Formula  Space group  Case  Method  Remark  Substitution energy [eV]
Ir₄La₂GeAs₃  P4̄m2, #115  Sn at the Ge position (Sn_Ge), 1/4 substitution  DFT (PBEsol)  -  0.95
Sn4SeTe3  Cmmm  As substituting for Se, 1 in 4  hybrid DFT (HSE06)  doubtful  0.86